Computed values

InSiS3 (C2/m), holes in the valence band by HSE06 + SOC -> thermopower at 600 K for a doping level of 1e+18 cm⁻³ 730 μV/K, thermopower at 600 K for a doping level of 1e+19 cm⁻³ 531 μV/K, thermopower at 600 K for a doping level of 1e+20 cm⁻³ 334 μV/K, thermopower at 600 K for a doping level of 1e+21 cm⁻³ 140 μV/K
BP(001) contacted by TaN by r²SCAN -> specific interfacial energy 0.66 J/m²
Ag2FeF5 (Immm) by r²SCAN + SOC -> MAE per unit volume 0.075 MJ/m³, E_MAE 0.051 meV per magnetic atom
Y3IrIn3Ge2 (P-62m), 193Ir Mössbauer resonance by r²SCAN -> iridium quadrupole splitting Δ 0.91 mm/s, V_zz at the Ir nucleus 5.87 ×10²¹ V/m², η of the EFG at Ir 0.00
LiMgIrH6 (P-43m) by r²SCAN -> V_zz at the Ir nucleus -1.20 ×10²¹ V/m², η of the EFG at Ir 0.00, magnitude of C_Q(Ir) 23.7 MHz, highest ν_NQR(Ir) 11.8 MHz
TaCoNiPt (Pmmm) by r²SCAN + SOC -> orbital contribution to the Co magnetic moment with spins oriented along the c axis 0.063 μ_B, Co orbital moment for magnetization along the b axis 0.033 μ_B
Li2BiIrO6 (R3) by r²SCAN -> magnitude of C_Q(Ir) 54.1 MHz, highest ν_NQR(Ir) 27.0 MHz
RbFe(SO4)2 (P-3), at T = 300 K by r²SCAN+U -> median τ_ph (heat carriers, highest-κ direction) 2.2 ps
wurtzite-derived Mg2PN3, vanadium dopant on a magnesium site by r²SCAN with HSE06 band edges -> charge-state transition level (3+/2+) referenced to the VBM 0.08 eV
Ca2La3Mg2 (Cmmm) by r²SCAN -> DOS at the Fermi level 1.04 per eV per atom
Sc3FeCo2 (P4/mmm) by r²SCAN + SOC -> MAE per unit volume -0.037 MJ/m³, E_MAE -0.0074 meV per magnetic atom
NiIrSn2 (P-3m1), 193Ir Mössbauer resonance by r²SCAN -> iridium quadrupole splitting Δ -4.41 mm/s, V_zz at the Ir nucleus -28.6 ×10²¹ V/m², η of the EFG at Ir 0.00
CaBe2As2 (P-3m1) by HSE06 + SOC -> S (undoped, 600 K) 9 μV/K
Ia-3 In2O3(100) on Fd-3m Ca2Ta2O7(100) by r²SCAN+rVV10 -> work of separation 2.07 J/m², interface dipole (ID) 0.33 eV
monoclinic zirconium(IV) oxide, hafnium dopant on a zirconium site (Hf_{Zr}), at the defect's most favorable μ limit by r²SCAN with HSE06 band edges (remark: further charges may be stable) -> defect formation energy at the valence band maximum (q = 0) 0.01 eV
sapphire (aluminum(III) oxide), vanadium dopant on an aluminum site by r²SCAN with HSE06 band edges -> E_ZPL (electron capture, initial charge +1) 4.96 eV, relaxation energy for electron capture in charge state +1 1.21 eV, mean phonon energy E_ph for capture of an electron by the +1 charge state 95 meV, free-to-bound emission peak (radiative electron capture, initial q = +1) 3.75 eV, free-to-bound emission linewidth at 300 K (electron capture in charge state +1) 0.82 eV
Ba8PtS3I4 (R-3m) by r²SCAN+rVV10 -> η of the EFG at S 0.31
CaIr2Si2 (I4/mmm), 193Ir Mössbauer spectrum by r²SCAN -> iridium quadrupole splitting Δ 0.69 mm/s, V_zz at the Ir nucleus 4.47 ×10²¹ V/m², η of the EFG at Ir 0.00
LiTl3Np2S6 (C2/m), 237Np Mössbauer spectrum by r²SCAN+rVV10 -> Np Mössbauer isomer shift with respect to NpAl2 -4 mm/s
Pd3AuSn2 (P-3m1), 197Au Mössbauer resonance by r²SCAN -> gold quadrupole splitting Δ -0.85 mm/s, V_zz at the Au nucleus -7.97 ×10²¹ V/m², η of the EFG at Au 0.00
Y3GeN (Cmcm) by r²SCAN -> ρλ product along the least favorable axis 121 ×10⁻¹⁶ Ω m²
ordered CaTe0.8S0.2 (Immm), holes in the valence band by r²SCAN + SOC -> (PF/τ)_max (600 K, abs(S) ≥ 100 μV/K) 9.3 ×10¹⁰ W/(m K² s)
LaIrAl2 (Cmcm) by r²SCAN -> V_zz at the Ir nucleus 27.2 ×10²¹ V/m², η of the EFG at Ir 0.22
tetragonal K2SnCl6 (P4/mnc), electrons by HSE06 + SOC -> thermopower at 600 K for a doping level of 1e+21 cm⁻³ -39 μV/K